Calculated properties

ordered BeSiAs0.5P1.5 in C2, #5 by HSE06 → net moment 0.00 μB/atom
HfTa3C4 in Cmmm by PBEsol → net moment 0.00 μB/atom
ordered SnTe0.875S0.125 in R3m, #160 by r²SCAN+rVV10 → net moment 0.00 μB/atom
K2PbO3 in Cmc21, #36 by r²SCANh → net moment 0.00 μB/atom
Zr2AsO2 in I4/mmm, #139 by r2SCAN → net moment 0.00 μB/atom
HfTe5 in Cmcm, #63 by r2SCAN → net moment 0.00 μB/atom
defect chalcopyrite ZnGa2Se4 in I-4 by HSE06 → net moment 0.00 μB/atom
brownmillerite Sr2In2O5 in Ima2, #46 by HSEsol → net moment 0.00 μB/atom
ordered Hf0.875Zr0.125O2 in P1, #1 by r2SCAN → net moment 0.00 μB/atom
LaWBO6 in P21, #4 by r2SCAN → net moment 0.00 μB/atom
Ca2InN in Cmcm, #63 by PBEsol → net moment 0.00 μB/atom
ordered Sc2Te0.5S2.5 in C2/m, #12 by r2SCAN → net moment 0.00 μB/atom